First-principles data

* Si: silicon with 1 B, 1 P and 1 H added, and 1 Si removed, in charge state +1, structure 8041d7: PBEsol ΔE vs. initial structure -0.18 eV
* α-gallium germanium telluride: r²SCAN+rVV10 computed band-gap energy 0.5 eV
* TiRe4RuN2 (P-6m2): GGA-PBEsol total magnetic moment per atom 0.0 μB per atom
* α-tricadmium tellurate: HSE06 computed minimum direct energy gap 2.38 eV